First-principles data

Calculations on the aqueous cleavage of the Si-Si bond of SiH2F-SiH3 (a cluster model of silicon) by HF2⁻ with NH4⁺ (3 further explicit waters, etchant at 1 mol/L, its parts already together, associative path) with ωB97M-V/SMD//B3LYP-D4 (remark: this method missed its lab check; the change with temperature is unreliable) yield an overall free-energy barrier ΔG‡ (80 °C, largest climb from the reactants or any earlier minimum) of 81.0 kJ/mol and a base-10 logarithm of the per-bond Eyring rate in s⁻¹ at 80 °C and a pre-associated etchant concentration of 1 mol L⁻¹ of 0.9.
With HISS, we obtain for Cl interstitial in amorphous In-Ga-O (In:Ga = 1:1) (relative to ½Cl$_{2}$ with E$_{F}$ at the conduction band minimum, for a site whose q = -1 configuration is chloride, Cl bridging two In atoms at 2.43 and 2.95 Å) (remark: a learned potential made the glass; not checked against measurements; one site in one model) a defect formation energy, q = -1 of -1.38 eV.
Calculations on diffusion of the pair of substitutional Mg and a vacancy on Si sites along the (114)[1-10] symmetric tilt grain boundary in C11b WSi2 with r2SCAN meta-GGA (remark: not checked against measurements) yield an E$_{m}$ along [1$\bar{1}$0] of 2.58 eV, an E$_{m}$ along [22$\bar{1}$] of 4.51 eV and a minimum migration barrier over directions, relative to the bulk value of 1.73 eV.
Calculations on the loss of one H atom from adsorbed CH$_{3}$CH$_{2}$OH to the Mo(110) surface, leaving CH$_{3}$CHOH* and H*, at an iodine precoverage of 5.3 atoms per nm² (1.12 nm² of surface per periodic cell) with optB88-vdW//rev-vdW-DF2 (remark: the same calculation in rev-vdW-DF2 missed its lab check on clean surfaces' barriers; the layer rearranges into a higher form than its reference, and a lower one may exist; the barrier may be too high, as the path starts above the reactants' lowest state) yield an activation barrier relative to the adsorbed reactant of 1.29 eV and an E$_{a}$,rev (from separately adsorbed products) of 0.83 eV.
Calculations on gaseous CoCl2(thf) (name: dichloro(tetrahydrofuran)cobalt) with G0W0@ωB97X-D3(BJ)//ωB97X-D3(BJ) (remark: not checked against measurements) yield an electron binding energy of occupied level 19, numbered downward from the highest with degenerate levels taken together of 13.4 eV, an electron binding energy of occupied level 20, numbered downward from the highest with degenerate levels taken together of 13.4 eV, an electron binding energy of occupied level 21, numbered downward from the highest with degenerate levels taken together of 13.7 eV, an electron binding energy of occupied level 22, numbered downward from the highest with degenerate levels taken together of 14.1 eV, an electron binding energy of occupied level 23, numbered downward from the highest with degenerate levels taken together of 14.3 eV and an electron binding energy of occupied level 24, numbered downward from the highest with degenerate levels taken together of 14.4 eV.
With r2SCAN meta-GGA, we obtain for a strontium–nitrogen defect pair (Sr$_{\mathrm{La}}$–N$_{\mathrm{O}}$) in rhombohedral AlLaO$_{3}$ (defect charge of +2) (remark: such values missed their lab check) an initial-state O 1s core-level shift ΔE$_{B}$ with respect to the perfect crystal for the atom at 2.0 Å from the defect centre of 2.63 eV, an initial-state ΔE$_{B}$(O 1s), defective minus perfect crystal, for a single atom 2.5 Å from the defect centre (lower signed value of 2 site types there) of 0.54 eV, an initial-state chemical shift of the oxygen 1s binding energy, referenced to the perfect lattice, for the atom with the higher value of 2 distinct kinds lying 2.5 Å from the centre of the defect of 2.66 eV, an initial-state O 1s core-level shift ΔE$_{B}$ with respect to the perfect crystal for the atom at 2.6 Å from the defect centre of 0.26 eV, an initial-state O 1s core-level shift ΔE$_{B}$ with respect to the perfect crystal for the atom at 2.7 Å from the defect centre of 0.34 eV and an O 1s E$_{B}$(defective) − E$_{B}$(pristine), initial state only, single atom, 3rd highest value of 3 kinds of site at 3.3 Å from the defect centre of 0.07 eV.
Calculations on an In atom (bonded to 6 O; 3.97 Å from the defect) at an O vacancy (charge +2; the missing O was bonded to 2 In and 2 Ga; nearest metals Ga at 2.2 Å, In at 2.4 Å, In at 2.5 Å, Ga at 3.0 Å and Ga at 3.3 Å) in amorphous InGaZnO_x (In/Ga/Zn molar ratio 2/3/1) with HSE06 on r2SCAN geometries (remark: such values missed their lab check, which had only other elements; a learned potential made the glass) yield an indium-115 quadrupolar coupling C_Q of -229 MHz.
Calculations on aqueous Si-Ge scission with F⁻ as the etching species (Si(GeH$_{3}$)(SiH$_{3}$)(OH)-GeH$_{3}$ cluster for SiGe) (associative attack at 1 molar etchant, with 3 more water molecules included explicitly) with r2SCAN-D4/SMD//B3LYP-D4 (remark: this method missed its lab check; the change with temperature is unreliable; ωB97M-V's barriers for Ge and SiGe are far above those from measured etch rates) yield a log₁₀(k$_{TST}$/s⁻¹) per bond (80 °C, [etchant] = 1 M) of 4.9.
With HISS, we obtain for interstitial O near the interface of SiO2 on Si(001) under 1.5% biaxial compression (0.1 Å into the Si from interface 1, bonded to 2 Si at charge 0, bonded to 2 Si at charge -2, Fermi level at the VBM of Si, against O2 molecules) (remark: one site in one model; its rebonding leaves an atom further out short of a bond; not checked against measurements) a formation energy (q = -1) of -0.14 eV and a formation energy (q = -2) of 1.18 eV.
With HSE06 ΔSCF on r2SCAN geometries, we obtain for an O atom (neighbours Ga at 1.82 Å (which has 4 O), Ga at 1.84 Å (5 O), In at 2.14 Å (6 O)) in amorphous In-Ga oxide (In:Ga = 3:1) (defect-free, quenched sample 7) (remark: not checked against measurements; a learned potential made the glass) an O 1s XPS binding energy shift vs. the mean over O atoms in the defect-free film of 0.01 eV.
With r2SCAN on HSE06 geometries, we obtain for Y on Zr's site next to interstitial H in ZrSiO4 (I41/amd) (charge -1, spin 1/2, about C1 symmetry, nucleus: Y with 8 O at 2.22 to 2.50 Å, part of the defect, 3.74 Å from the atom with the most spin) (remark: this charge is never the stable one) a site spin magnetisation (Voronoi-cell integration) of 0.001 electrons.
With HSE06 on r2SCAN geometries, we obtain for an O atom (bonded to 1 Ga and 2 Zn; to 1 Ga and 3 Zn without the defect; 2.87 Å from the defect) at an O vacancy holding two H (charge 0; as two H on metals; the missing O was bonded to 1 Ga and 3 Zn; nearest metals Zn at 2.0 Å, Ga at 2.2 Å, Zn at 2.3 Å, Zn at 2.3 Å and Ga at 3.3 Å) in amorphous Ga-Zn oxide (Ga:Zn = 1:2) (remark: such values missed their lab check; a learned potential made the glass) a nuclear quadrupole coupling constant C_Q of ¹⁷O of 4.89 MHz.